Computed values

When the V_Mo× defect (site 1 of 4) in Mo₄SSe₂Te₅ (space group #8) (simulation box of 24 atoms) is calculated with r2SCANh+SOC, the calculated largest eigenvalue gap in the neighborhood of the Fermi level is 0.227 eV and the calculated electronic gap between occupied and empty levels is 0.227 eV.

When MnCrIr₆ (space group #187) is calculated with HSE06 hybrid DFT (remark: doubtful), the formation energy from the elements is -0.12 eV per atom.

When a Ti₂InN(11-20) slab (space group #166) (7.7 Å thick film) is calculated with r2SCAN meta-GGA, the density of states within about 0.2 eV of the Fermi energy is 0.646 states/eV per atom.

We ran r2SCAN meta-GGA on RbMgCrF₆ (space group #149) and found that its maximum local spin moment is 2.556 μ_B.

When the V_Fe× defect in ScFeAl₂ (space group #123) (32-atom simulation cell, with respect to the elemental phases) is calculated with DFT (PBEsol), the energy of formation is 0.91 eV.

We ran MACE-MPA-0 (machine-learned potential) on a neutral As-on-Ga antisite in GaAl4P2As3 (space group R3m) (70-atom cell, from the pure elements) and found that its energy of formation is 1.61 eV.

We ran HSE06 hybrid DFT on the Zr_Co defect (site 1 of 2) in C14 TaCo₂ (space group #194) (1 in every 24 substituted) (remark: doubtful: it includes the strain energy of another functional's geometry) and found that its substitution energy E_sub is 0.12 eV.

When a MnFe₂Co₈Ni(010) slab (space group #35) (5.2 Å thick film) is calculated with r2SCAN meta-GGA, the density of states within about 0.2 eV of the Fermi energy is 0.768 states/eV per atom, the spin polarization ratio near the Fermi energy is -66.70 % and the maximum local spin moment is 3.373 μ_B.

We ran PBEsol+DMFT on the Ag_Fe defect in α′-CoFe (1 in every 16 substituted) and found that its maximum long-time d-shell magnetic moment in the paramagnetic phase is 2.461 μ_B and its maximum short-time (τ = 0) d-shell moment is 2.707 μ_B.

We ran DFT-LDA on N substituting for C (site 3 of 4) in Si2C (space group Cm) (25% N) and found that its density of states within about 0.4 eV of the Fermi energy is 0.131 states/eV per atom.

When the (010) surface of Au3Sb2 (space group Ibam) (5.7 Å film) is calculated with DFT-LDA, the workfunction is 4.78 eV.

When a neutral S interstitial in NbSnS2Se2 (space group P-3m1) (24-atom cell, from the pure elements) is calculated with rVV10, the energy of formation is 1.11 eV.

When the (101) surface of Tl2SeBr6 (space group I4/m) (5.9 Å film) is calculated with HSE06 hybrid DFT, the surface energy γ is 0.03 J/m^2.

We ran r2SCAN meta-GGA on an AcTlSe₂(11-20) slab (space group #166) (11.3 Å thick film) and found that its calculated direct band gap is 1.671 eV.

We ran r2SCAN meta-GGA on a MgAg₂Cu(100) slab (space group #139) (8.0 Å thick film) and found that its surface energy γ is 1.11 J/m^2.

We ran AM05 on the S_N defect in Nb₈N (space group #136) (1 in every 4 substituted) and found that its density of states within about 0.4 eV of the Fermi energy is 0.863 states/eV per atom.